We ran r²SCAN on monoclinic strontium lutetium bismuth oxide (Sr2LuBiO6) (C2/m, No. 12) and found that its bulk modulus is 135 GPa.
We ran PET-MAD-S 1.6 (machine-learned potential) on BaNbF6 (Fm-3m) and found that its bulk modulus is 43 GPa.
We ran r²SCAN on hexagonal zirconium telluride (ZrTe) (P-6m2, No. 187) and found that its bulk modulus is 100 GPa.
When cubic intermetallic PtIn7 (Fm-3m, No. 225) is calculated with MACE-MPA-0 (machine-learned potential), the bulk modulus is 51 GPa.
We ran GGA-PBEsol on hexagonal molybdenum carbide (MoC) (P6_3/mmc, No. 194) and found that its bulk modulus is 290 GPa.
We ran r²SCAN on TiCuFeAl (F-43m) and found that its bulk modulus is 174 GPa.
We ran r2SCAN+rVV10 on trigonal indium scandium nitride (InScN2) (P-3m1, No. 164) (fixed GaScN2 cell) and found that its bulk modulus is 288 GPa.
When tetragonal intermetallic VMnNi2 (I4/mmm, No. 139) is calculated with MACE-MPA-0 (machine-learned potential), the bulk modulus is 168 GPa.
When SrCaAs4 (C2/m) is calculated with GGA-PBEsol, the bulk modulus is 51 GPa.
When hexagonal intermetallic Au3Cu (P6_3/mmc, No. 194) is calculated with r²SCAN, the bulk modulus is 153 GPa.
When trigonal intermetallic Pt2NiCuAl6 (P3m1, No. 156) is calculated with MACE-MPA-0 (machine-learned potential), the bulk modulus is 144 GPa.
We ran GGA-PBEsol on CaSnBi2O8 (Cmmm) and found that its bulk modulus is 134 GPa.
When monoclinic CsLiTeBr4Cl2 (C2, No. 5) is calculated with r²SCAN, the bulk modulus is 12 GPa.
When CdO (Fm-3m) is calculated with LDA, the bulk modulus is 165 GPa. Experiment gives it a bulk modulus of 148 GPa (monteponite, 298 K, isothermal, K' fixed at 4).
When tetragonal calcium cobalt germanide (CaCoGe) (P4/nmm, No. 129) is calculated with HSE, the bulk modulus is 41 GPa.
We ran PET-OMAD-S+D3(BJ) (machine-learned potential) on rhombohedral YOBr (R-3m, No. 166) (fixed YOCl cell) and found that its bulk modulus is 95 GPa.
We ran GGA-PBEsol on RhIn2 (I4/mcm) and found that its bulk modulus is 96 GPa.
When Sr2Cu2Cr2TeS5 (Pm) (on the lattice of Ba2Cu2Cr2TeS5) is calculated with r²SCAN, the bulk modulus is 44 GPa.
We ran SevenNet-l3i5 (machine-learned potential) on tetragonal intermetallic VCrMoMn (P4_2/mmc, No. 131) and found that its bulk modulus is 228 GPa.
We ran PET-OMat-S (machine-learned potential) on trigonal intermetallic NiSn4 (P3_121, No. 152) and found that its bulk modulus is 58 GPa.
We ran r²SCAN on rhombohedral Zr6NO (R-3, No. 148) and found that its bulk modulus is 139 GPa.
We ran PET-OMat-S (machine-learned potential) on orthorhombic intermetallic MnFeCo3Ni3 (Amm2, No. 38) and found that its bulk modulus is 168 GPa.
When Cs3RbOI2 (Immm) is calculated with GGA-PBEsol, the bulk modulus is 11 GPa.
When ZnSiO3 (R32) is calculated with SevenNet-l3i5 (machine-learned potential), the bulk modulus is 202 GPa. When ZnSiO3 (ilmenite) is measured, the bulk modulus is 216 GPa (K' assumed 4, static compression XRD).
When tetragonal gold zinc germanide (Au4Zn4Ge) (I4/mmm, No. 139) is calculated with MACE-MPA-0 (machine-learned potential), the bulk modulus is 97 GPa.
We ran GFN1-xTB (tight binding) on orthorhombic intermetallic Ag7Cu (Fmmm, No. 69) and found that its bulk modulus is 109 GPa.
When rhombohedral intermetallic FePt3Ni3 (R3m, No. 160) is calculated with EAM (force field), the bulk modulus is 184 GPa.
We ran r2SCAN+rVV10 on HgClI (P21/m) and found that its bulk modulus is 11 GPa.
When orthorhombic intermetallic Au3Cu3Sn2 (Pmmm, No. 47) is calculated with GGA-PBEsol, the bulk modulus is 128 GPa.
When PbGeAs2O8 (C2/m) (on the lattice of BaGeAs2O8) is calculated with SevenNet-l3i5 (machine-learned potential), the bulk modulus is 51 GPa.
We ran PET-MAD-S 1.6 (machine-learned potential) on triclinic calcium lanthanum platinum silicide (CaLa3Pt2Si2) (P1, No. 1) and found that its bulk modulus is 65 GPa.
We ran MACE-MPA-0 (machine-learned potential) on cubic nickel hydride (NiH3) (Pm-3m, No. 221) and found that its bulk modulus is 195 GPa.